Within r2SCAN+D3(BJ), Zr2Ti2SiGe (space group Imma) is found to have an energy of formation of -0.85 eV per atom.

Within r2SCAN, stannite-type Ag2ZnSnS4 (remark: without LO-TO splitting) is found to have a top optical phonon of 338 cm⁻¹.

Within PBEsol, monoclinic calcium manganese arsenide CaMn2As2 (space group P2_1/m, No. 11) (remark: doubtful) is found to have a mean distance from the As site to its first shell of neighbours of 2.579 Å.

tetragonal zinc lead phosphide ZnPbP2 (space group I-42d, No. 122) was studied in HISS, where its calculated band gap equals 0.99 eV.

Within PBEsol, monoclinic Cu2ZnCdV2O8 (space group C2/m, No. 12) (ε_biax = +1.5% in the (001) plane) is found to have a static permittivity of 17.7.

YRhC2 (space group C2) was studied in rev-vdW-DF2, where its calculated band gap equals 0.00 eV.

HfPtAl (space group P63/mmc) was studied in PBEsol, where its lowest optical phonon at the zone centre (negative if imaginary) equals 38.33 cm⁻¹.

Within SevenNet-0 (machine-learned potential), orthorhombic intermetallic TaAlRu3 (space group Cmcm, No. 63) is found to have an energy of formation of -0.41 eV per atom.

orthorhombic beryllium mercury zinc sulfide BeHgZnS3 (space group Imm2, No. 44) was studied in PBEsol, where its volume equals 19.2 Å³ per atom.

Within HSE06, trigonal AlSiCN (space group P3m1, No. 156) (uniaxial strain ∥ [11-20]: -1.6%) is found to have a calculated smallest direct gap of 5.365 eV.

Within PBEsol, tetragonal rhodium iridium antimonide Rh2IrSb (space group I4/mmm, No. 139) is found to have a volume of 15.1 Å³ per atom.

Within optB86b-vdW, Ge2Si (space group P-62m) (remark: doubtful: it includes the strain energy of another functional's geometry) is found to have an energy of formation of 0.40 eV per atom.

monoclinic lanthanum yttrium thallium sulfide LaYTl2S4 (space group P2/m, No. 10) was studied in r2SCAN, where its energy of formation equals -1.75 eV per atom.

Within PBEsol, CsAuF5 (space group C2/m) is found to have a lowest optical phonon at the zone centre (negative if imaginary) of 49.70 cm⁻¹.

Within WC, Mn3Ir (space group Pm-3m) is found to have a net moment of 2.66 μB per atom.

Within r2SCAN0+SOC, orthorhombic cadmium mercury zinc sulfide Cd2HgZnS4 (space group Pmm2, No. 25) is found to have a volume of 23.6 Å³ per atom.

Within r2SCAN, rhombohedral Al5N2P2Sb (space group R3m, No. 160) (uniaxial [11-20] strain of +2.25%, laterally clamped) is found to have a lowest optical phonon at the zone centre (negative if imaginary) of 53.20 cm⁻¹.

Within PBEsol, rhombohedral silver lutetium bromide Ag3LuBr6 (space group R3, No. 146) is found to have a mean electron mass of 0.24 electron masses.

Within SevenNet-0 (machine-learned potential), tetragonal intermetallic TiNbMoAl (space group P4mm, No. 99) is found to have a lowest optical phonon at the zone centre (negative if imaginary) of 118.8 cm⁻¹.

PtNO2F6 (space group Cmmm) (at 3 GPa) was studied in rVV10, where its density of states within about 0.2 eV of the Fermi level equals 0.635 states/eV per atom, its spin polarisation near the Fermi level equals -73.17 % and its largest spin moment on one atom equals 0.397 μB.

Within PBEsol, CuAu-ordered GaAs0.5P0.5 ((1+1) SL) is found to have a mean lattice thermal conductivity at 300 K of 39.35 W/(m K), a lattice thermal conductivity across the c axis at 300 K of 40.65 W/(m K), a lattice thermal conductivity along the c axis at 300 K of 36.77 W/(m K) and a mean lattice thermal conductivity at 300 K with a single isotope of each element of 40.30 W/(m K). As measured, GaAs0.5P0.5 (alloy, F-43m) has a thermal conductivity of 0.14 W/(cm K) (polycrystal, 273 K, Te-, Se- or Si-doped, n = 2-4e18 cm-3).

Within PBEsol, Ta2NbWRu2 (space group Cmmm) is found to have a volume of 15.8 Å³ per atom.

Within r2SCAN+SOC, Hf2N (space group P42/mnm) is found to have a volume of 15.3 Å³ per atom.

Within MS0, Ca2AsCl (space group P4/mmm) is found to have a volume of 26.1 Å³ per atom.